V<sub>Cu</sub><sup>0</sup> (site 2 of 7) in AlCu<sub>14</sub>Au [#38] (48-atom cell, from the pure elements) was studied in r2SCAN, where its ΔE<sub>f</sub> equals 1.33 eV. Within LDA, V<sub>Si</sub><sup>0</sup> in IrMoSi [#62] (24-atom cell, from the pure elements) (remark: doubtful: it includes the strain energy of another functional's geometry) is found to have a ΔE<sub>f</sub> of 3.48 eV. Within HSE06, V<sub>Hf</sub><sup>0</sup> in Rh<sub>2</sub>IrHf [#123] (32-atom cell, from the pure elements) (remark: doubtful: it includes the strain energy of another functional's geometry) is found to have a ΔE<sub>f</sub> of 6.99 eV. Al<sub>Rh</sub><sup>0</sup> (site 1 of 2) in Al<sub>16</sub>Rh<sub>7</sub>Ti<sub>6</sub> [#225] (29-atom cell, from the pure elements) was studied in PET-MAD-S 1.6 (machine-learned potential), where its ΔE<sub>f</sub> equals 2.94 eV. A neutral Y vacancy (8-fold site) in Y5Ru4Ga [P4/mmm] (40-atom cell, from the pure elements) was studied in r2SCAN, where its ΔE<sub>f</sub> equals 5.50 eV. Within PBEsol, a neutral C interstitial in SrScPt2In [I-4m2] (25-atom cell, from the pure elements) is found to have a ΔE<sub>f</sub> of 1.81 eV. Within HSE06, a neutral Bi interstitial in AgBiW2O8 [C2/m] (24-atom cell, from the pure elements) (remark: doubtful: it includes the strain energy of another functional's geometry) is found to have a ΔE<sub>f</sub> of 4.37 eV. V<sub>Ca</sub><sup>0</sup> in Mg<sub>5</sub>Ca<sub>2</sub>As<sub>3</sub>N<sub>2</sub> [#139] (24-atom cell, from the pure elements) was studied in MACE-MPA-0 (machine-learned potential), where its ΔE<sub>f</sub> equals 4.33 eV. Within LDA, V<sub>Au</sub><sup>0</sup> in Au<sub>4</sub>Pt [#87] (30-atom cell, Pt-rich) (remark: doubtful: it includes the strain energy of another functional's geometry) is found to have a ΔE<sub>f</sub> of 1.83 eV. A neutral Pd vacancy in Rh4PdAl5 [P4/mmm] (40-atom cell, from the pure elements) was studied in r2SCAN-L (remark: doubtful: it includes the strain energy of another functional's geometry), where its ΔE<sub>f</sub> equals 1.52 eV. Ta<sub>Pt</sub><sup>0</sup> (site 1 of 2) in Pt<sub>2</sub>Co<sub>4</sub>MoTa [#38] (32-atom cell, from the pure elements) was studied in PET-OMat-S (machine-learned potential), where its ΔE<sub>f</sub> equals 1.51 eV. Within r2SCAN, V<sub>C</sub><sup>0</sup> (next to 2 Si and 2 Ta) in TaSiC<sub>2</sub> [#115] (32-atom cell, from the pure elements) is found to have a ΔE<sub>f</sub> of 2.13 eV.